DFT results

Ca3Ag3AsP2 in #190 was studied in PBEsol, where its bulk modulus K equals 75 GPa. AgInSn in #156 was studied in PET-OMat-S (machine-learned potential), where its bulk modulus K equals 44 GPa. Within SevenNet-0+D3(BJ) (machine-learned potential), Ga5PAs4 in #160 is found to have a bulk modulus K of 67 GPa. MgCdZn2O4 in P3m1 was studied in MACE-MPA-0 (machine-learned potential), where its bulk modulus K equals 110 GPa.